LiBaAs [#194] / WC / ΔH$_f$: -1.00 eV/atom